Simulation summary

(01-12) lithium superoxide surface [R-3m] / DFT-r2SCAN / vacuum work function 4.70 eV
(10-14) BeB12N2 surface [R-3m] / DFT-r2SCAN / surface energy σ 3.27 J/m²
CuMn4 [I4/mmm] / DFT-r2SCAN / mean atomic volume 14.0 A^3/atom
GaBe4Co [F-43m] / DFT-r2SCAN / net spin moment 0.00 μ_B/atom
OsFe [P4/nmm] / DFT-r2SCAN / mean atomic volume 13.1 A^3/atom
Nb4SiC2 [Cmcm] / DFT-r2SCAN / formation energy from the elements -0.67 eV atom⁻¹
MnOs3 [P63/mmc] / DFT-r2SCAN / largest atomic magnetic moment 2.61 μB / μ_0M_s 0.24 T / absolute spin polarisation at the Fermi level 41 % / energy advantage of parallel spin alignment over the best alternative arrangement 27.8 meV per magnetic atom
La2MnCo17Ge4Si4 [Fmmm] / DFT-r2SCAN (remark: the magnetic order is undecided) / net spin moment 0.81 μ_B/atom
MoNaSi2O6 [C2/c] / DFT-HSE06 / calculated energy band gap 3.81 eV
Bi2TeSe5 [P-1] / DFT-r2SCAN / net spin moment 0.00 μ_B/atom
MnScInAlO6 [P31m] / DFT-r2SCAN (remark: the magnetic order is undecided) / largest atomic magnetic moment 3.12 μB / μ_0M_s 0.14 T / energy advantage of parallel spin alignment over the best alternative arrangement -117 meV per magnetic atom
AlCa3As3 [Pnma] / DFT-r2SCAN / mean atomic volume 24.6 A^3/atom